Q: What does rSCAN give for ordered WSi₀.₅Ge₀.₅ [Cmmm, No. 65]?
A: The energy of formation is 0.41 eV/atom.

Q: What does DFT-LDA give for LaPd3Si [P4mm] (remark: doubtful: it includes the strain energy of another functional's geometry)?
A: The energy of formation is -0.87 eV/atom.

Task: estimate the WC result for A15 Ti₃Ir.
Answer: energy of formation -0.59 eV/atom

Q: What does HSE06 hybrid DFT give for YCuGa₅ [P4/mmm, No. 123]?
A: The energy of formation is -0.35 eV/atom.

Q: What does r2SCAN meta-GGA give for ScZr₂Ga₆ [P6/mmm, No. 191]?
A: The energy of formation is -0.58 eV/atom.

Task: estimate the r2SCAN meta-GGA result for CsRb₂Na₃P₂ [R3̄m, No. 166].
Answer: energy of formation -0.35 eV/atom

Q: What does DFT (PBEsol) give for Be4Zn3CdSe8 [P1]?
A: The energy of formation is -0.70 eV/atom.

Task: estimate the r2SCAN meta-GGA result for Ta₂NbW₅ [Pmm2, No. 25].
Answer: energy of formation 0.09 eV/atom

Q: What does DFT (PBEsol) give for CsScSeTe [R3m]?
A: The energy of formation is -1.39 eV/atom.

Task: estimate the PET-MAD-S 1.6 (machine-learned potential) result for CuZnAs [P6₃mc, No. 186].
Answer: energy of formation -0.11 eV/atom

Q: What does optB86b-vdW give for ordered Zr₀.₂₅Ti₀.₇₅B [Pmm2, No. 25] (remark: doubtful: it includes the strain energy of another functional's geometry)?
A: The energy of formation is -0.79 eV/atom.

Q: What does DFT (PBEsol) give for Hf₂ZrNi₄Sb₄ [I4̄2m, No. 121]?
A: The energy of formation is -0.65 eV/atom.